Calculated properties

In3TaSe2 (P-6m2, #187), wavelength: 633, thickness: 10
functional: GGA-PBEsol
metric chroma (C*): 9
fraction of incident solar radiation absorbed by a flat surface: 29 %
daylight transmittance at a film thickness of 10 nm: 25 %
hyperbolic window width ΔE: 0.12 eV
reflectivity difference ΔR between polarisations at λ = 633 nm: 10 points

monoclinic MoO2, wavelength: 633, thickness: 10
functional: GGA-PBEsol
metric chroma (C*): 19
fraction of incident solar radiation absorbed by a flat surface: 56 %
daylight transmittance at a film thickness of 10 nm: 68 %
hyperbolic window width ΔE: 0.00 eV
reflectivity difference ΔR between polarisations at λ = 633 nm: 23 points
color coordinate difference a* − b*: 7